Computed values

At the DFT-r2SCAN level, Mn₂LaSi₂ (#139) shows an average interband ε₂ between 800 and 2500 nm of 19.

At the DFT-r2SCAN level, V₄SrK₂O₁₂ (#125) shows a me* in the ab plane of 9.0 m₀.

At the r2SCAN+U level, ZnFe₃P₄O₁₄ (#14) shows a stiffness coefficient c46 of -9.0 GPa.

According to DFT-r2SCAN, AuIn2Ga2 (P4/mbm) has a theoretical density of 8.82 g/cc.

According to DFT-r2SCAN, Ca2CuAu6 (P-3m1) has an imaginary part of the dielectric constant due to interband transitions at 3 eV of 6.4 and an imaginary part of the dielectric constant due to interband transitions at 5 eV of 5.4.

According to DFT-r2SCAN, MnCa₅S₆ (#12) has a stiffness coefficient c44 of 46.1 GPa, a stiffness coefficient c55 of 46.9 GPa, a stiffness coefficient c66 of 41.1 GPa, a stiffness coefficient c15 of -7.6 GPa, a stiffness coefficient c25 of 6.6 GPa and a stiffness coefficient c35 of -0.4 GPa.

According to r2SCAN+rVV10, BaSr3Cl8 (Pm-3m) has an energy spacing of the two uppermost valence bands of 0.00 eV.

According to r2SCAN+U shifted to the HSE06 gap, KSrFeAmO6 (F-43m) has a zero-frequency electronic refractive index of 2.57, a high-frequency dielectric constant ε∞ of 6.58, a 589 nm refractive index of 2.39, an optical absorption edge at 1 μm⁻¹ (direct transitions only) of 1.84 eV, a computed optical absorption onset relative to Eg of 0.22 eV and an optical absorption edge at 10 μm⁻¹ (direct transitions only) of 1.85 eV.

According to DFT-r2SCAN, TaRhGaO₆ (#102) has a Vzz(Ta) of 11.8 ×10²¹ V/m², an EFG asymmetry parameter η at the Ta site of 0.34, a magnitude of the Ta quadrupole coupling constant of 904 MHz and a highest NQR transition frequency for Ta of 191 MHz.

According to DFT-r2SCAN, GaZnZrMg (#47) has a plasma energy of 4.65 eV, a vF,rms of 6.49 ×10⁵ m/s, an electrical resistivity times electron MFP of 16.1 ×10⁻¹⁶ Ω m², a plasma frequency along the direction where it is lowest of 4.11 eV, a Drude plasma energy (maximum over directions) of 5.11 eV and a ρλ product along the best axis of 13.7 ×10⁻¹⁶ Ω m².

According to r2SCAN+rVV10, Mn₂AgGeTe₄ (#121) has a net magnetic moment μ of 1.1 Bohr magnetons per atom.

According to DFT-HSE06, WMg₂Li₃O₆ (#12) has a maximum absolute site-projected moment within W spheres of 0.42 Bohr magnetons.

At the DFT-r2SCAN level, La2CoAuC (P4/mmm) shows a magnitude of the spin contribution to the cobalt magnetic moment in the presence of SOC of 1.15 Bohr magnetons.

At the r2SCAN+rVV10 level, Ba₄AsP₂ (#122) shows a net magnetic moment μ of 0.1 Bohr magnetons per atom.

At the DFT-r2SCAN level, Ag₇Mg₁₂Ba₂ (#174) shows a resistivity × MFP, worst axis of 30.8 ×10⁻¹⁶ Ω m².

At the DFT-r2SCAN level, Mg14SnSb (P-6m2) shows a plasma energy of 4.95 eV, a vF,rms of 7.21 ×10⁵ m/s, an electrical resistivity times electron MFP of 15.3 ×10⁻¹⁶ Ω m², a plasma frequency along the direction where it is lowest of 4.53 eV, a Drude plasma energy (maximum over directions) of 5.69 eV and a ρλ product along the best axis of 12.3 ×10⁻¹⁶ Ω m².

According to DFT-r2SCAN, Fe2C (P-31m) has a Fe–C nearest-neighbor distance of 1.92 angstrom.

According to DFT-r2SCAN, CaNpP₂O₈ (#5) has an E_form of -3.0 eV atom⁻¹.

At the DFT-r2SCAN level, Zr₆C₂O (#58) shows an imaginary part of the dielectric constant due to interband transitions at 3 eV of 11 and an imaginary part of the dielectric constant due to interband transitions at 5 eV of 8.8.

At the DFT-r2SCAN level, Rh₄NiLa₂Ge₃ (#115) shows an incompressibility of 142 GPa.

According to DFT-r2SCAN, In₂ZnPd₃ (#123) has a resistivity × MFP, worst axis of 11.6 ×10⁻¹⁶ Ω m².

At the DFT-r2SCAN level, WFeNi2 (I4/mmm) shows a DOS at EF with SOC of 0.71 per eV per atom and an E_coh (SOC) of 5.26 eV atom⁻¹.

According to r2SCAN+rVV10 shifted to the HSE06 gap, C₁₁H₁₂FIN₄O₃ (#1) has a zero-frequency electronic refractive index of 1.78, a high-frequency dielectric constant ε∞ of 3.17, a 589 nm refractive index of 1.83, a birefringence in the long-wavelength limit of 0.335, an optical anisotropy Δn (589 nm) of 0.382 and an Abbe number of 22.

At the DFT-r2SCAN level, MgCaB₁₂ (#123) shows an energy spacing of the two uppermost valence bands of 0.14 eV.